Simulation summary

| Formula | Symmetry | Case | Method | Remark | Result |
|---|---|---|---|---|---|
| Mg5CdS6 (magnesium cadmium sulfide) | C2/m | (010)-oriented surface, slab thickness = 11.1 Å | r2SCAN | - | EA 3.12 eV |
| Zr2N2O | I4/mmm | neutral N interstitial, 25-atom cell, from the pure elements | LDA | doubtful: it includes the strain energy of another functional's geometry | ΔE_f 2.09 eV |
| ordered Ta0.5Nb0.5CoCu | Cm | - | r2SCAN | - | N(E) within ~0.4 eV of E_F 1.160 states/eV per atom |
| Ta4Mo | R-3m | (0001) surface, 9.4 Å film | HSE06 | - | vacuum work function 3.56 eV |
| Ti7GaN2 (titanium gallium nitride) | Fm-3m | P_N, site fraction 1/8 | MS0 | doubtful: it includes the strain energy of another functional's geometry | energy of substitution 3.78 eV |
| Ni-Pd-Ag compound NiPd4Ag3 | Fmmm | - | MACE-MPA-0 (machine-learned potential) | - | mean atomic volume 15.8 Å^3/atom |
| InGaAs2 | I-42d | (110) surface, 6.2 Å film | HSE06 | - | EA 4.38 eV |
| Al3B3N5P | Cm | - | r2SCAN+D3(BJ) | doubtful: a reported test of magnetic order or of stability may not show what is said of it | theoretical largest gap near E_F 2.155 eV; theoretical ε(lowest unoccupied) − ε(highest occupied) 2.155 eV |
| Zr-Rh-Cu-Al compound Zr3RhCu2Al3 | P31m | B_i[0], 27-atom supercell | r2SCAN+D3(BJ)-ATM | - | N(E) within ~0.4 eV of E_F 0.582 states/eV per atom |
| MgSc3N | P1 | O substituting for N (site 2 of 2), 1 in 6 | r2SCAN | - | a 3.218 Å; unit-cell parameter b 5.586 Å; c lattice constant 10.70 Å; mean dopant–neighbour distance over the 6 closest atoms 2.254 Å; ΔV_atom/V_atom -0.312 % |
| MnCu3O4 (manganese copper oxide) | Fmmm | - | HSE06 | doubtful | mean atomic volume 11.3 Å^3/atom |
| ordered Mg0.2Cd0.2Hg0.6S | R3m | Br_S (next to 1 Cd and 3 Hg), site fraction 1/20 | HSE06 | doubtful: the k-mesh, or the interpolation on it, may be too coarse | theoretical largest gap near E_F 0.894 eV |
| Fe-Co compound Fe7Co | I4/mmm | V_Co[0], 32-atom supercell, Co-rich conditions | r2SCAN | - | ΔE_f 2.79 eV |
| YCuSi (yttrium copper silicide) | P-6m2 | - | r2SCAN+SOC | - | N(E) within ~0.2 eV of E_F 0.508 states/eV per atom; average band velocity magnitude at E_F 4.733 10⁵ m/s |
| osmium ditelluride | - | (010)-cut slab, ~13 Å thick | r2SCAN | - | vacuum work function 4.84 eV |
| ordered Zr0.25Ti0.75SSe | Cm | - | HSE06+D3(BJ) | - | theoretical band gap 0.41 eV |